Mn3Pd12Sn (space group P4/mmm); r2SCAN; (ρλ)_max (worst transport axis) 15.2 ×10⁻¹⁶ Ω m²; charge-current spin polarization Pj 18 %
RbAu5 (space group P6/mmm); r2SCAN; ε′(633 nm) 1.5; Im(ε) at 633 nm 7.4
tetragonal In5Al (space group No. 140); r2SCAN; In–Al nearest-neighbor distance 3.01 Å
monoclinic Cd3AsI2Br (space group No. 6); r2SCAN+rVV10; energy above the hull (EAH) 33 meV atom⁻¹; E_coh 2.19 eV/atom; volumetric mass density 4.95 g/cm3; spin-orbit-corrected formation energy per atom -0.548 eV/atom